Task: estimate the B2GP-PLYP-D3(BJ)//ωB97X-D3(BJ) result for gaseous MoF2(NH2)⁺ (triplet, cation of: amidodifluoromolybdenum) (remark: the singlet is spin-contaminated, so the true gap is probably about twice this).
Answer: E(singlet) − E(triplet) 0.25 eV

Q: What does PBEsol on HSE06 geometries give for Ge on Si's site next to interstitial Cr in diamond cubic Si [Fd-3m] (charge +1, spin 5/2, about C2v symmetry, nucleus: Cr with 9 Si at 2.47 to 2.76 Å and 1 Ge at 2.78 Å, part of the defect and with the most spin) (remark: not checked against measurements)?
A: The nuclear quadrupole coupling e²qQ/h of ⁵³Cr is -0.36 MHz.

Task: estimate the harmonic transition-state theory on rev-vdW-DF2 result for the reaction cyclo[C(CHCH2)CHCHCHCH]* → cyclo[C(CHCH)CHCHCHCH]* + H* on Ir(111) (remark: this method missed its lab check on barriers).
Answer: log₁₀ of the forward rate constant k_f (s⁻¹) at 200 °C 6.8, log₁₀ of the forward rate constant k_f (s⁻¹) at 300 °C 8.0, log₁₀ of the forward rate constant k_f (s⁻¹) at 400 °C 8.8 and base-10 logarithm of the per-site reverse rate constant in s⁻¹ at 300 °C and unit coverages 7.3

Q: What does r2SCAN meta-GGA give for the CsCl-type RuAl Σ3 (112)[1-10] symmetric tilt boundary with Co replacing Ru (1.15 solute atoms/nm²) (remark: not checked against measurements)?
A: The energy of segregation from the same kind of site in bulk RuAl to the most stable site (negative if bound) is -0.13 eV.

Task: estimate the r2SCAN+rVV10 result for pseudomorphic Pt/TiN(100) with a clean substrate surface (overlayer coverage Θ = 1 monolayer).
Answer: electronic work function (EWF) 4.61 eV, shortest adlayer–Ti(substrate) interatomic distance, first adlayer 2.30 Å, Bader charge per atom in the first layer -0.38 e, abs(μ_spin) per atom (Hirshfeld, top layer) 0.00 μB and d-band center (ε_d) of the topmost layer relative to E_F -2.09 eV

Q: What does B2GP-PLYP-D3(BJ)//ωB97X-D3(BJ) give for gaseous SiMe4 (name: tetramethylsilane) (remark: not checked against measurements)?
A: The vertical ionisation energy (VIE) is 10.42 eV and the ionization energy (adiabatic) is 9.29 eV.

Task: estimate the CCSD(T)//ωB97X-D3(BJ) result for the gas-phase dissociative electron attachment e⁻ + NEtMe2 → NEtMe⁻ + CH3 (parent molecule: ethyldimethylamine) (remark: not checked against measurements).
Answer: thermochemical threshold at 0 K 2.63 eV

Task: estimate the HSE06 + one-dimensional multiphonon theory result for the Va(Si)-F(i) associate in zinc blende SiGe (alloy with ordered site occupancy, spin-only moment 0 μ_B at charge state +1, 1 μ_B at charge state 0) (remark: the same atoms are lower as another defect; the carrier changes its orbital on the way; such values missed their lab check badly, and real capture can be far faster).
Answer: direct multiphonon hole capture cross-section at 300 K, charge state 0 6.3e-15 cm², direct multiphonon hole capture cross-section at 150 K, charge state 0 3e-15 cm², direct multiphonon hole capture cross-section at 450 K, charge state 0 7.3e-15 cm², direct multiphonon rate coefficient for hole capture at T = 300 K into the defect with initial charge q = 0 1.1e-07 cm³/s and activation energy of the hole capture cross section near 300 K for charge state 0 0.02 eV

Q: What does r2SCAN+rVV10 give for Gd in place of Al at the 180° domain wall on (21-30) in wurtzite AlN (an IDB* with a kink every 2½ cells, whose step moves those kinks, charge 0, one defect per 82 Å² of wall) (remark: not checked against measurements)?
A: The absolute energy difference between the two domains is 0.000 eV.

Q: What does HSE06 hybrid DFT give for Cu on Zn's site in wurtzite ZnO [P63mc] (charge 0, spin 1/2, about Cs symmetry, nucleus: Zn with 4 O at 1.96 to 1.99 Å, 3.17 Å from the atom with the most spin) (remark: its structure isn't quite that of the measured centre; the isotropic part lacks core polarization)?
A: The ⁶⁷Zn HFC tensor eigenvalue of least magnitude is -0.83 MHz, the intermediate-magnitude principal value of the ⁶⁷Zn hyperfine tensor is -1.11 MHz and the zinc-67 hyperfine interaction along the principal axis of strongest coupling is -1.80 MHz.

Task: estimate the B2GP-PLYP-D3(BJ)//ωB97X-D3(BJ) result for the gas-phase ion-pair formation e⁻ + GeMe3(OSiH3) → GeMe3⁺ + SiH3O⁻ + e⁻ (remark: not checked against measurements).
Answer: thermochemical threshold at 0 K 7.96 eV

Q: What does r2SCAN meta-GGA give for an O atom (neighbours In at 2.09 Å (which has 4 O), In at 2.10 Å (5 O), In at 2.14 Å (5 O); 2.46 Å from the defect) at an O vacancy holding one H (charge +1; as H on metal; the missing O was bonded to 3 In; nearest metals In at 1.9 Å, In at 2.1 Å, In at 2.1 Å, Zn at 3.2 Å and Zn at 3.4 Å) in low-density a-InGaZnO4 (ρ = 4.75 g/cm³) (remark: such values missed their lab check; a learned potential made the glass)?
A: The NQCC C_Q for ¹⁷O is 4.45 MHz and the quadrupole asymmetry parameter η is 0.38.